compound	symmetry	case	method	N(E) within ~0.2 eV of EF [states/eV per atom]	average in-plane stress (tensile positive) [GPa]
ordered Sn0.25Si0.75	No. 63	(100) biaxial strain, ε∥ = -2.25%, ε⊥ = 0	DFT (PBEsol)	0.217	-3.733